Computed values

- cubic BN [F-43m], Se substituting for N at the (111) coherent twin boundary, rotational twin, defect charge q = +1: r2SCAN selenium Bader net charge at the nearest site to the fault plane -1.23 e, nearest-neighbor distance of Se on the site nearest the fault plane 1.846 Å, net atomic charge of Se from Bader analysis, far from the fault -1.24 e, dNN(Se) far from the fault 1.843 Å
- CCHCHCC/RuAl(100) (Al-terminated): r2SCAN+rVV10//rev-vdW-DF2 (remark: the same calculation in rev-vdW-DF2 missed its lab check) E_f (vs. CH4(g), H2(g)) 8.63 eV
- pristine Mo(110), reaction Mo(C6H6)2 → C12H11Mo* + H* (by C-H scission) at a full inhibitor layer of aniline (bound by aniline → C6H6N* + ½ H2; 2.6 per nm²), in-plane cell area 1.54 nm², pressure of the gas 10 Pa: transition-state theory on r2SCAN+rVV10 (remark: not checked against measurements; a structure isn't fully relaxed; an unconfirmed saddle; the inhibitors move aside, over an unknown barrier; with estimated vibrations) log10 γ (γ = reaction probability per collision) at 250 °C -16.8
- InGaZnO4 (R3m) with Sn on 4% of the Ga sites (4.9×10²⁰ cm⁻³), crystal with Ga and Zn in separate layers, periodic array of neutral dopants, at the undoped r2SCAN lattice, no spin-orbit coupling: TASK on r2SCAN geometries (remark: not checked against measurements) dopant scattering strength for electrons 0.80 eV from the band edge at scattering vector 0.50 Å⁻¹, as rms matrix element times cell volume 230 eV Å³
- 3C-SiC [F-43m], Fe replacing Si (Fe_Si), charge state q = 0: r2SCAN on-site IFC of Fe (isotropic) 23.1 eV/Å²
- hydrogen-occupied oxygen vacancy (one H) in a-In-Ga-Zn-O, metal atomic ratio In:Ga:Zn = 1:4:1, site-averaged value: r2SCAN (remark: a learned potential made the glass; not checked against measurements) insertion energy per H into the vacancy from H2 gas, empty charge state 0, filled charge state +1, EF = CBM (negative means favourable) -0.40 eV, insertion energy per H into the vacancy from H2 gas, empty charge state +2, filled charge state +1, EF = CBM (negative means favourable) -0.67 eV
- HMe-amd adsorbed on Si-terminated MnP-type RhSi(011) (axes b < a < c), HMe-amd: N,N'-dimethylacetamidine: rev-vdW-DF2 ΔZPE_ads 0.06 eV, net adsorbate charge (Bader partitioning of the electron density) -0.09 e, work function change upon adsorption at one adsorbate per 1.58 nm² -1.27 eV, highest harmonic vibrational frequency of the adsorbate 3075 1/cm
- β-Ga2O3 [C2/m], La replacing Ga (La_Ga), RTA solution at 300 K for 1 × 10²⁰ charge-neutral defects per cm³ on octahedral gallium sites: HSE06 (partly with r2SCAN force constants) + T-matrix and Boltzmann transport (remark: the same calculation in r2SCAN missed its lab check) 50% accumulation frequency of the lattice thermal conductivity 2.2 THz, phonon mean free path (MFP) at which cumulative κ reaches 50% of the total 40 nm
- gallium zinc oxide (amorphous, 1 Ga per 2 Zn), Ga atom (bonded to 4 O; 3.72 Å from the defect) at an O vacancy (charge 0; the missing O was bonded to 2 Ga and 1 Zn; nearest metals Ga at 1.5 Å, Ga at 1.6 Å, Zn at 2.0 Å, Zn at 2.7 Å and Zn at 3.6 Å): r2SCAN (remark: such values missed their lab check; a learned potential made the glass) NQCC C_Q for Ga-71 14.2 MHz, ηQ 0.78
- CH3C(N)(O)N adsorbed on Cu(111): rev-vdW-DF2 net adsorbate charge (Bader partitioning of the electron density) -1.87 e, work function change upon adsorption at one adsorbate per 0.9 nm² 0.01 eV, highest harmonic vibrational frequency of the adsorbate 3045 1/cm
- amorphous HfO2 surface with OH at an areal density of 6.7 nm⁻², C atom (bonded to 3 H and O) of intact adsorbed MeOH, adsorbate coverage of 0.84 per nm²: PBEsol ΔSCF on r2SCAN+rVV10 geometries (remark: not checked against measurements; one small patch, and a learned potential made the glass) C 1s core-level shift (CLS) with respect to carbon bonded to 3 H and one O in the free methanol molecule -1.36 eV
- Mo(NH)F5* dissociation to MoF5* + NH* on β-Mo2N(001) (Mo/N termination): optB88-vdW//rev-vdW-DF2 (remark: the same calculation in rev-vdW-DF2 missed its lab check) reaction barrier measured from the adsorbed reactant 0.27 eV
- cubic Rh [Fm-3m], Mn substituting for Rh at the (111) coherent twin boundary: r2SCAN (remark: not checked against measurements) ΔE_seg (site adjacent to the fault plane, nearest position, negative = segregation favored) -0.048 eV, minimum segregation energy among sites near the fault, negative if attractive -0.066 eV
- third transition state in the aqueous cleavage of the Ge-O bond of Ge(OH)F2-OGe(OH)3 (a cluster model of GeO2) by water, 3 further explicit waters, in pure water, associative path; at this point: H transfer: ωB97M-V/SMD//B3LYP-D4 Ge-O WBO (bond to leaving group) 0.59, partial charge on the central Ge from IAO population analysis 1.78 e, leaving-oxygen IAO charge -0.95 e
- gas-phase reaction SnCl3(OMe) → SnCl2(OMe) + Cl: a collision-limit estimate on PBE0-D3(BJ) (remark: not checked against measurements) upper-limit estimate of log10(k∞ / s⁻¹) at T = 200 °C -20.5, upper-limit estimate of log10(k∞ / s⁻¹) at T = 300 °C -13.9, upper-limit estimate of log10(k∞ / s⁻¹) at T = 400 °C -9.3
- Si2Cl6 adsorbed on bare C54-TiSi2(001), coverage 0.64 per nm², intact: r2SCAN+rVV10 (remark: partly dissociated, with a bond stretched by over 18%; the thin slab distorts; the surface is metastable, as it has a lower form; at best metastable, as a reacted form is lower in r2SCAN+rVV10; a bond of the surface opens) shortest Cl-Ti bond length between adsorbate and surface 2.41 Å, minimum Si–Si bond length, adsorbate to surface 2.39 Å, maximum change in Si–Cl bond length upon adsorption 0.420 Å, largest Si-Si bond length change upon adsorption 0.117 Å
- gaseous Co(NMe2)2, name: bis(dimethylamido)cobalt: ωB97M-V//ωB97X-D3(BJ) (remark: spin-contaminated) N 2p AO contribution to the ionized MO (vertical ionization) 72 %, H 1s AO contribution to the ionized MO (vertical ionization) 16 %, Co 3d AO contribution to the ionized MO (vertical ionization) 10 %, root-mean-square (RMS) radius of the orbital from which the electron is removed in vertical ionization 1.6 Å
- reaction SeBr(NH2)(g) + e⁻ → SeBr(g) + NH2⁺(g) + 2e⁻: r2SCAN-D4//ωB97X-D3(BJ) (remark: not checked against measurements) reaction threshold energy from thermochemistry at 0 K 13.50 eV
- hexagonal La2O3, Ni replacing La (Ni_La): r2SCAN nearest-neighbor Ni-O distance (charge state -2) 1.91 Å, magnitude of the Ni displacement from its lattice site for defect charge -2 1.17 Å, nearest-neighbor Ni-O distance (charge state -3) 1.85 Å, magnitude of the Ni displacement from its lattice site for defect charge -3 1.31 Å
- lone tantalum adatom on suspended monolayer 1H-WS2 with a tungsten monovacancy, at its adsorption site: r2SCAN+rVV10 q_Bader(Ta) 1.85 e, Hirshfeld magnetic moment of Ta 0.09 μ_B, total magnetization 1 μ_B, minimum Ta–S separation 2.43 Å, minimum Ta–W separation 3.16 Å
- cubic BAs, interstitial Li (Li_i), q = +1, defect density 1×10²⁰ cm⁻³, without phonon-carrier scattering: r2SCAN + T-matrix and Boltzmann transport (remark: this method missed its lab check on dopants that give free carriers) drop in κ_lat at T = 300 K 78 %, 300 K thermal resistivity rise due to defects 2.4 m K/kW
- conversion of an adsorbed C6 ring into an adsorbed C6 chain on Ru(10-15), chain-C6: a chain of bare carbon atoms, ring-C6: a ring of bare carbon atoms: r2SCAN+rVV10//rev-vdW-DF2 (remark: not checked against measurements) reaction energy at infinite separation of the adsorbed species -1.86 eV
- GaN, interstitial W (W_i), most stable configuration of each charge state: HSE06 (remark: not checked against measurements) relaxation volume for q = +2, EF at the VBM 23.0 Å³, trace of the relaxation volume tensor for q = +2, EF at the CBM 35.2 Å³, slope of defect formation energy vs. (001) biaxial tensile strain, charge state +2, Fermi level at VBM -294 meV/%, dE_f/dε for uniaxial stress ∥ [100] (ε > 0 in tension, q = +2, EF = E_VBM, min. over orientations) -131 meV/%, formation energy change per unit tensile strain under [100] uniaxial stress, highest value over orientations, q = +2, EF at the valence band maximum -84 meV/%
- ZnO, Sn replacing Zn (Sn_Zn), charge +1, spin 1/2, about C3v symmetry, nucleus: Zn with 4 O at 1.95 to 2.04 Å, 3.31 Å from the atom with the most spin, mean of 3 alike: DD-PBE0 on HSE06 geometries (remark: probably depends on the cell's size) zinc-67 nuclear quadrupole coupling constant (NQCC) 14.7 MHz, atomic spin population (Voronoi partitioning) 0.010 electrons
- Se-doped GaN (P63mc, 2.08% of N sites substituted, 9.2×10²⁰ cm⁻³), periodic neutral impurities, r2SCAN lattice of the undoped host, spin-orbit coupling neglected: HSE06 on r2SCAN geometries (remark: not checked against measurements) number of free electrons donated by each dopant atom 1, theoretical host Eg without dopants 3.197 eV
- an isolated pair of neutral Mn and Ga atoms, lowest electronic state found, head-on collision, by centre-of-mass energy: scalar-relativistic PBE0 (remark: not checked against measurements) minimum approach distance at an energy of 1000 eV 0.532 Å, minimum approach distance at an energy of 3000 eV 0.3776 Å
- HCOOH adsorbed on the amorphous Al2O3 surface carrying 7.2 OH per square nanometre, undissociated, 0.90 molecules/nm²: r2SCAN+rVV10 (remark: not checked against measurements; one small patch, and a learned potential made the glass; the surface is metastable, as it has a lower form; at best metastable, as a reacted form is lower in r2SCAN+rVV10) adsorption energy, negative when adsorption is favourable -1.29 eV
- gas-phase dissociation ZnCl(OPh) → ZnCl + OPh: B2GP-PLYP-D3(BJ)//ωB97X-D3(BJ) (remark: not checked against measurements; spin-contaminated) energy required to break the bond at T = 0 K 3.09 eV
- free pair of neutral nitrogen and iridium atoms, lowest-energy state found, classical scattering from the repulsive branch, as a function of c.m. collision energy: scalar-relativistic r2SCAN (remark: not checked against measurements) diffusion cross-section Q⁽¹⁾ at E = 100 eV 2.61 Å², diffusion cross-section Q⁽¹⁾ at E = 300 eV 1.67 Å², diffusion cross-section Q⁽¹⁾ at E = 1000 eV 0.882 Å², diffusion cross-section Q⁽¹⁾ at E = 3000 eV 0.422 Å²
- free pair of neutral rubidium and tungsten atoms, different orbitals for different spins, lowest state found: scalar-relativistic LDA (remark: unlike r2SCAN's) number of spin-up minus spin-down electrons with the atoms 0.35 Å apart 1, number of spin-up minus spin-down electrons with the atoms 1.8 Å apart 3
- gas-phase reaction GeCl3(NiPr2) → GeCl3 + NiPr2: r2SCAN-D4//PBE0-D3(BJ) (remark: not checked against measurements) bond dissociation enthalpy at 298 K 259.5 kJ/mol
- CHCHCHCHCCHO(ads) → CCHCHCHCCHO(ads) + H(ads) on the Ir(211) surface: harmonic transition-state theory on optB88-vdW//rev-vdW-DF2 (remark: the same calculation in rev-vdW-DF2 missed its lab check on barriers) base-10 logarithm of the forward reaction rate constant in s⁻¹ at 200 °C 4.4, base-10 logarithm of the forward reaction rate constant in s⁻¹ at 300 °C 6.1, base-10 logarithm of the forward reaction rate constant in s⁻¹ at 400 °C 7.2, lg(k_rev/s⁻¹) at 300 °C, site-normalised, unit coverages 6.5